Computed values

Compound, Space group, Case, Method, Remark, Principal ⁶⁷Zn hyperfine value (smallest in size) [MHz], Principal ⁶⁷Zn hyperfine value (middle in size) [MHz], Principal ⁶⁷Zn hyperfine value (largest in size) [MHz]
IGZO, "P2/m, No. 10", "substitutional manganese impurity at the gallium site (MnGa), Ga and Zn ordered in rows, charge -1, spin 5/2, about Cs symmetry, nucleus: Zn with 4 O at 1.93 to 2.01 Å, 3.33 Å from the atom with the most spin, mean of 2 alike", hybrid DFT (HSE06), the isotropic part lacks core polarization, 0.75, 0.93, 1.23
wurtzite gallium nitride, "P63mc, No. 186", "zinc–iron defect pair (ZnGa–FeGa), charge 0, spin 2, about C1 symmetry, nucleus: Zn with 4 N at 1.99 to 2.13 Å, part of the defect, 3.19 Å from the atom with the most spin", hybrid DFT (HSE06), the isotropic part lacks core polarization, 6.10, 7.22, 8.25
B4 zinc oxide, -, "sodium–sodium defect pair (NaZn–NaZn), charge -1, spin 1/2, about Cs symmetry, nucleus: Zn with 4 O at 1.92 to 1.99 Å, 3.08 Å from the atom with the most spin", hybrid DFT (HSE06), the isotropic part lacks core polarization, -2.62, -2.81, -3.10